Simulation summary

Within HSE06, a thin (001)-oriented layer of Mo (thickness of about 8 Å, with substitution of the outermost Mo by Fe) is found to have a theoretical energy band gap of 0.0 eV. The (100) surface of Cd3Zn2S5 in Imm2 (7.9 Å film) was studied in PBEsol, where its theoretical energy band gap equals 1.9 eV. orthorhombic La4PSb3 in Cmmm was studied in HSE12s, where its theoretical energy band gap equals 0.0 eV. orthorhombic magnesium silver gold oxide (Mg2AgAuO4) in Cmmm was studied in revTPSS, where its theoretical energy band gap equals 0.0 eV. Within HSE06, the (110) facet of orthorhombic indium aluminum phosphide (In2AlP3) in Cmc2_1 (11.9 Å thick layer) is found to have a theoretical energy band gap of 2.4 eV. monoclinic tantalum niobium telluride (Ta3Nb2Te4) in Cm was studied in HSE12s, where its theoretical energy band gap equals 0.0 eV. A two-dimensional (2D) nanosheet of β-As2Te3 (number of layers: 1) was studied in HISS+SOC, where its theoretical energy band gap equals 1.0 eV. In the lab, bulk As2Te3 (amorphous) shows an optical gap of 0.83 eV (298 K, from (αħω)^1/2 extrapolation). monoclinic RbHS(010) in P2_1/m (5.0 Å thick layer) was studied in GW (G0W0 from r2SCAN) (remark: doubtful), where its theoretical energy band gap equals 6.3 eV. Within HISS, orthorhombic intermetallic Pt3Ni7(110) in Pmm2 (8.4 Å thick layer) is found to have a theoretical energy band gap of 0.0 eV. tetragonal intermetallic Ta4VMo(110) in P4/mmm (9.0 Å thick layer) was studied in HSE06, where its theoretical energy band gap equals 0.0 eV. monoclinic lanthanum copper oxide (LaCuO3) in P2_1/c was studied in r2SCAN, where its theoretical energy band gap equals 1.2 eV. tetragonal LaBaS2F(100) in P4/nmm (8.3 Å thick layer) was studied in HSEsol, where its theoretical energy band gap equals 2.3 eV.